{"compound": "4H-carborundum", "system": "Ni substitutional on C (Ni_C), on the 2a site with 4 Si neighbours at a mean 1.89 Å, with the pure elements as reservoirs", "method": "HSE06 hybrid DFT", "remark": "a hybrid suits this metal reservoir poorly; not checked against measurements", "formation energy for EF in the middle of the band gap [eV]": 4.70, "ground-state defect charge for EF − EV = Eg/2 [e]": 2, "formation energy (charge +2, Fermi level at VBM) [eV]": 1.56, "formation energy (charge +1, Fermi level at VBM) [eV]": 3.23, "formation energy (charge 0, Fermi level at VBM) [eV]": 5.12, "formation energy (charge -1, Fermi level at VBM) [eV]": 7.85}
{"compound": "wurtzite ZnO", "space_group": "P63mc", "system": "Cd on Zn's site, with the pure elements as reservoirs", "method": "HSE06 hybrid DFT", "remark": "not checked against measurements", "formation energy for EF in the middle of the band gap [eV]": 1.35, "ground-state defect charge for EF − EV = Eg/2 [e]": 0.00, "formation energy (charge 0, Fermi level at VBM) [eV]": 1.35}
{"compound": "rhombohedral yttrium oxide fluoride", "space_group": "R-3m", "system": "Zr substitutional on Y (Zr_Y), with the pure elements as reservoirs", "method": "rev-vdW-DF2 with HSE06 band edges", "remark": "not checked against measurements", "formation energy for EF in the middle of the band gap [eV]": 0.72, "ground-state defect charge for EF − EV = Eg/2 [e]": 1}
{"compound": "rhombohedral antimony tritelluride", "system": "H interstitial (H_i), with the pure elements as reservoirs", "method": "rev-vdW-DF2 with HSE06 band edges", "remark": "an unsure finite-size correction; a lower state may be missing; not checked against measurements", "formation energy for EF in the middle of the band gap [eV]": 0.91, "ground-state defect charge for EF − EV = Eg/2 [e]": -1}
{"compound": "PbZrO3 (lead zirconium oxide)", "space_group": "Pbam", "system": "P substitutional on Zr (P_Zr), with the pure elements as reservoirs", "method": "rev-vdW-DF2 with HSE06 band edges", "remark": "not checked against measurements", "formation energy for EF in the middle of the band gap [eV]": 5.04, "ground-state defect charge for EF − EV = Eg/2 [e]": 1}
{"compound": "ZrSiO4 (zirconium(IV) silicate)", "space_group": "I4_1/amd", "system": "Au substitutional on Si (Au_Si), with the pure elements as reservoirs", "method": "r²SCAN with HSE06 band edges", "remark": "not converged with the cell's size; not checked against measurements", "formation energy for EF in the middle of the band gap [eV]": 11.79, "ground-state defect charge for EF − EV = Eg/2 [e]": -1}
{"compound": "rhombohedral lanthanum aluminum oxide", "system": "Sb substitutional on La (Sb_La), with the pure elements as reservoirs", "method": "r²SCAN with HSE06 band edges", "remark": "not checked against measurements", "formation energy for EF in the middle of the band gap [eV]": 7.56, "ground-state defect charge for EF − EV = Eg/2 [e]": 0.00}
{"compound": "zinc-blende GaP", "space_group": "F-43m", "system": "Ti on Ga's site, with the pure elements as reservoirs", "method": "r²SCAN with HSE06 band edges", "remark": "not checked against measurements", "formation energy for EF in the middle of the band gap [eV]": 0.42, "ground-state defect charge for EF − EV = Eg/2 [e]": 0.00}
{"compound": "LiNbO3-type lithium metatantalate", "system": "Sb substitutional on Ta (Sb_Ta), with the pure elements as reservoirs", "method": "HSE06 hybrid DFT", "remark": "a hybrid suits this metal reservoir poorly; not checked against measurements", "formation energy for EF in the middle of the band gap [eV]": 5.58, "ground-state defect charge for EF − EV = Eg/2 [e]": 0.00, "formation energy (charge +2, Fermi level at VBM) [eV]": 4.36, "formation energy (charge 0, Fermi level at VBM) [eV]": 5.58, "formation energy (charge -2, Fermi level at VBM) [eV]": 14.62}
{"compound": "wurtzite cadmium(II) sulfide", "space_group": "P6_3mc", "system": "B substitutional on Cd (B_Cd), with the pure elements as reservoirs", "method": "HSE06 hybrid DFT", "remark": "not checked against measurements", "formation energy for EF in the middle of the band gap [eV]": 1.52, "ground-state defect charge for EF − EV = Eg/2 [e]": 1, "formation energy (charge +1, Fermi level at VBM) [eV]": 0.41}
{"compound": "2H-tungsten(IV) sulfide", "system": "Pd interstitial (Pd_i), with the pure elements as reservoirs", "method": "r²SCAN+rVV10 with HSE06 band edges", "remark": "a lower state may be missing; not checked against measurements", "formation energy for EF in the middle of the band gap [eV]": 1.43, "ground-state defect charge for EF − EV = Eg/2 [e]": 0.00}
{"compound": "β-moly disilicide", "system": "H interstitial (H_i), with the pure elements as reservoirs", "method": "HSE06 hybrid DFT", "remark": "an unsure finite-size correction; not checked against measurements", "formation energy for EF in the middle of the band gap [eV]": 1.86, "ground-state defect charge for EF − EV = Eg/2 [e]": 1, "formation energy (charge +1, Fermi level at VBM) [eV]": 1.59}
{"compound": "ZnInGaO4", "space_group": "R3m", "system": "interstitial Al, with the pure elements as reservoirs", "method": "r²SCAN with HSE06 band edges", "remark": "a lower state may be missing; the guest may have taken a host atom's site; an unsure finite-size correction; not checked against measurements", "formation energy for EF in the middle of the band gap [eV]": -4.38, "ground-state defect charge for EF − EV = Eg/2 [e]": 3}
{"compound": "Si2ON2 (disilicon dinitride oxide)", "space_group": "Cmc2_1", "system": "Mg substitutional on Si (Mg_Si), with the pure elements as reservoirs", "method": "r²SCAN with HSE06 band edges", "remark": "an unsure finite-size correction; not checked against measurements", "formation energy for EF in the middle of the band gap [eV]": 2.51, "ground-state defect charge for EF − EV = Eg/2 [e]": -2}
{"compound": "alpha-aluminium oxide", "system": "Cd substitutional on Al (Cd_Al), with the pure elements as reservoirs", "method": "r²SCAN with HSE06 band edges", "remark": "not checked against measurements", "formation energy for EF in the middle of the band gap [eV]": 6.29, "ground-state defect charge for EF − EV = Eg/2 [e]": -1}
{"compound": "wurtzite beryllium monoxide", "space_group": "P6_3mc", "system": "Ti substitutional on Be (Ti_Be), with the pure elements as reservoirs", "method": "r²SCAN with HSE06 band edges", "remark": "not checked against measurements", "formation energy for EF in the middle of the band gap [eV]": 3.53, "ground-state defect charge for EF − EV = Eg/2 [e]": 1}
{"compound": "InAl7N8", "space_group": "Cm", "system": "interstitial Mo, an ordered alloy, with the pure elements as reservoirs", "method": "HSE06 hybrid DFT", "remark": "a lower state may be missing; a hybrid suits this metal reservoir poorly; not checked against measurements", "formation energy for EF in the middle of the band gap [eV]": 6.65, "ground-state defect charge for EF − EV = Eg/2 [e]": 2, "formation energy (charge +4, Fermi level at VBM) [eV]": -0.30, "formation energy (charge +3, Fermi level at VBM) [eV]": 0.35, "formation energy (charge +2, Fermi level at VBM) [eV]": 2.10, "formation energy (charge +1, Fermi level at VBM) [eV]": 4.78}
{"compound": "rutile tin(IV) oxide", "space_group": "P4_2/mnm", "system": "La substitutional on Sn (La_Sn), with the pure elements as reservoirs", "method": "rev-vdW-DF2 with HSE06 band edges", "remark": "not checked against measurements", "formation energy for EF in the middle of the band gap [eV]": -0.87, "ground-state defect charge for EF − EV = Eg/2 [e]": -1}
{"compound": "α-tin(II) oxide", "space_group": "P4/nmm", "system": "Si interstitial (Si_i), with the pure elements as reservoirs", "method": "rev-vdW-DF2 with HSE06 band edges", "remark": "an unsure finite-size correction; a lower state may be missing; not checked against measurements", "formation energy for EF in the middle of the band gap [eV]": 1.58, "ground-state defect charge for EF − EV = Eg/2 [e]": 1}
{"compound": "α-aluminum trifluoride", "system": "Co substitutional on Al (Co_Al), with the pure elements as reservoirs", "method": "r²SCAN with HSE06 band edges", "remark": "not checked against measurements", "formation energy for EF in the middle of the band gap [eV]": 7.07, "ground-state defect charge for EF − EV = Eg/2 [e]": -1}
{"compound": "cubic BAs", "space_group": "F-43m", "system": "interstitial Cr, with the pure elements as reservoirs", "method": "r²SCAN with HSE06 band edges", "remark": "a lower state may be missing; not checked against measurements", "formation energy for EF in the middle of the band gap [eV]": 4.11, "ground-state defect charge for EF − EV = Eg/2 [e]": 0.00}
{"compound": "rock-salt magnesium monoxide", "system": "Pt substitutional on Mg (Pt_Mg), with the pure elements as reservoirs", "method": "rev-vdW-DF2 with HSE06 band edges", "remark": "not checked against measurements", "formation energy for EF in the middle of the band gap [eV]": 7.45, "ground-state defect charge for EF − EV = Eg/2 [e]": 1}
{"compound": "zinc-blende boron monophosphide", "space_group": "F-43m", "system": "Si interstitial (Si_i), with the pure elements as reservoirs", "method": "r²SCAN with HSE06 band edges", "remark": "a lower state may be missing; not checked against measurements", "formation energy for EF in the middle of the band gap [eV]": 8.54, "ground-state defect charge for EF − EV = Eg/2 [e]": 0.00}
{"compound": "trigonal Te", "space_group": "P3121", "system": "As on Te's site, with the pure elements as reservoirs", "method": "r²SCAN+rVV10 with HSE06 band edges", "remark": "an unsure finite-size correction; not checked against measurements", "formation energy for EF in the middle of the band gap [eV]": 0.38, "ground-state defect charge for EF − EV = Eg/2 [e]": -1}